Computed values

| Formula | System | Functional | Remark | Change in atomic-sphere s occupancy Δn$_s$ (same atom, with the defect minus without) |
|---|---|---|---|---|
| amorphous InGaZnO$_4$ cooled from the melt at 270 K/ps | In atom (with a share of the trapped electrons; neighbours O at 2.17, 2.22, 2.28 and 2.42 Å; nearest metal Zn at 2.64 Å; 1.41 Å from the defect) at an O vacancy (charge 0; the missing O was bonded to 2 In and 2 Zn; nearest metals In at 1.4 Å, Zn at 2.0 Å, Zn at 2.0 Å, Zn at 3.3 Å and Ga at 3.3 Å) | r²SCAN | a learned potential made the glass; the structure isn't a minimum in HSE06; includes a lasting rearrangement of the glass | 0.16 |